CdO (space group Pm-3m)
functional: LDA
remark: doubtful: it includes the strain energy of another functional's geometry
total energy per atom referenced to the wurtzite (B4) structure: 244.8 meV atom⁻¹

ordered Ge0.2Si0.8C (space group I-4m2), on the lattice of SnSi4C5
functional: HSE06
calculated minimum direct band gap: 2.521 eV

ordered BeHg0.5Zn0.5Se2 (space group P3m1)
functional: PET-OMat-S+D3(BJ) (machine-learned potential)
elastic constant C44: 15.79 GPa
νH: 0.331
polycrystalline P-wave velocity: 4.009 km/s
transverse sound velocity vt of the polycrystalline aggregate: 2.017 km/s
Debye temperature (elastic): 243.9 K

ZnWO4 (space group P2/c), -1% uniaxial strain along [010]
functional: DD-RSH-CAM
calculated E_gap: 5.7 eV